compound, space group, case, method, remark, result, lab value
orthorhombic LaTiO3, Pnma, "(100) surface, 11.2 Å film", r2SCAN+D3(BJ)-ATM, -, work function 2.7 eV, -
NaAgTl2F6, R3, "Br replacing F (BrF) (2-fold site), 1 out of 18", SevenNet-l3i5+D3(BJ) (machine-learned potential), -, substitution energy 1.7 eV, -
Ba3ScTa2O9, P-3m1, "neutral Ba-on-Ta antisite, 30-atom cell, from the pure elements", WC, doubtful: it includes the strain energy of another functional's geometry, defect formation energy 5.3 eV, -
NaMgSb, P4/nmm, "Cd substituting for Na, 6.25% Cd", r2SCAN+D4, "doubtful: the moment doesn't fit the electron count, so bands are partly filled on this k-mesh", net spin moment of the cell 0.750 μB; largest spin moment on one atom 0.193 μB, -
Bi4As4Se8TeS3, Pm, -, HSE06+D3(BJ), -, theoretical band gap 0.6 eV, -
Pb3CdSn3Te7, P1, "neutral antisite Pb on the Te sublattice (PbTe) (site 4 of 7), 28-atom cell, chemical potentials of the pure elements", LDA, doubtful: it includes the strain energy of another functional's geometry, defect formation energy 1.6 eV, -
CsKCd2P2, P-3m1, "neutral P vacancy, 24-atom cell", r2SCAN0, doubtful, theoretical gap between filled and empty levels 0.000 eV; net spin moment of the cell 0.500 μB; largest spin moment on one atom 0.043 μB, -
HgS, Pmn21, "(100) surface, 3.8 Å film", LDA, -, ionization energy 5.5 eV, HgS (phase not stated): ionisation energy 5.9 eV (photoelectric threshold)
CoPt5Ni6, Immm, -, PET-OMat-S (machine-learned potential), -, energy of formation -0.1 eV/atom, -
BaVRuO6, P312, "(11-20) surface, 5.1 Å film", PBEsol, not the ground state, net moment 0.1 μB/atom, -
RbNaPtF6, P312, "neutral Ar interstitial, 27-atom cell", HSE06, -, theoretical widest gap near the Fermi level 5.017 eV; theoretical gap between filled and empty levels 5.017 eV, -
rock-salt PbPo(110) surface, -, thickness t = 9.3 Å, PBEsol, -, ionization energy 4.5 eV, -
CaCu11Si, P-1, -, r2SCAN, -, lattice constant a 4.745 Å; lattice constant b 6.367 Å; lattice constant c 6.404 Å, -
Ti3TaC2, P63/mmc, -, vdW-DF3-opt1, -, density of states within about 0.4 eV of the Fermi level 0.596 states/eV per atom, -
SnGe3C2(11-20) surface, P3m1, thickness t = 5.4 Å, r2SCAN+D3(BJ)+SOC, doubtful: it includes the strain energy of another functional's geometry, surface energy 1.0 J/m2, -
Pd2SbTe3, P-3, "neutral antisite Te on the Pd sublattice (TePd) (next to 2 Sb and 4 Te), 36-atom supercell", r2SCAN, -, mean outward shift of the defect site's first shell of neighbours 0.287 Å; largest shift of a host atom 0.293 Å, -
In2Sb4Se4Te5, -, "Ge replacing Sb (GeSb) (site 2 of 4) in a sheet, 1 out of 8", r2SCAN, "doubtful: the cells may differ in a second way, such as a distortion that only some of them made, so their differences needn't come from the stated change", work function 5.2 eV, -
RuI3, P-31m, "Sn replacing Ru (SnRu), 1 out of 6", HISS, -, net spin moment of the cell 4 μB; largest spin moment on one atom 1.673 μB, -
BaAg2Al(10-10) surface, P63/mmc, thickness t = 11.9 Å, HSE03+SOC, -, theoretical band gap 0.0 eV, -
AuGa(110) surface, Pnma, thickness t = 9.3 Å, r2SCAN, doubtful, density of states within about 0.2 eV of the Fermi level 0.273 states/eV per atom, -
BaPdZnSb2, Cmme, "P replacing Sb (PSb) (4-fold site), 1 out of 12", PBEsol, -, substitution energy 0.2 eV, -
HfSnPt2Se8, P2/m, "In substituting for Hf, 1 in 4", r2SCAN+D3(BJ), -, lattice constant a 6.439 Å; lattice constant b 3.782 Å; lattice constant c 11.48 Å; mean distance from the doped site to its 6 nearest neighbours 2.750 Å; change in volume per atom -1.748 %, -
Y3Al2, P4/mbm, "neutral Y vacancy (VY) (4-fold site), 30-atom supercell", vdW-DF2, -, density of states within about 0.4 eV of the Fermi level 1.218 states/eV per atom, -
SrPtTeO6, P312, -, MACE-MPA-0 (machine-learned potential), -, bulk modulus 94 GPa, -